Compound, Symmetry, Theory, Result
LiInCr4O8, "F-43m, #216", HSE06 hybrid DFT, size of the largest magnetic moment inside any chromium atomic sphere 2.45 μ_B
InTi5S8, "C2/m, #12", HSE06 hybrid DFT, size of the largest magnetic moment inside any titanium atomic sphere 0.68 μ_B
Ba4MgIr3O12, "R-3m, #166", HSE06 hybrid DFT, size of the largest magnetic moment inside any iridium atomic sphere 0.92 μ_B; size of the largest magnetic moment inside any oxygen atomic sphere 0.19 μ_B
Na2UO2(BO3), "Cmcm, #63", HSE06 hybrid DFT, size of the largest magnetic moment inside any uranium atomic sphere 0.78 μ_B
LuCrO4, "I4122, #98", HSE06 hybrid DFT, size of the largest magnetic moment inside any chromium atomic sphere 0.80 μ_B
Ba4CaCu2Cr4F28, "C2, #5", HSE06 hybrid DFT, size of the largest magnetic moment inside any chromium atomic sphere 2.41 μ_B; size of the largest magnetic moment inside any copper atomic sphere 0.82 μ_B
LaPtO3, P21/m, HSE06 hybrid DFT, size of the largest magnetic moment inside any platinum atomic sphere 0.43 μ_B; size of the largest magnetic moment inside any oxygen atomic sphere 0.14 μ_B
NaCu2AcF8, "I422, #97", HSE06 hybrid DFT, size of the largest magnetic moment inside any copper atomic sphere 0.81 μ_B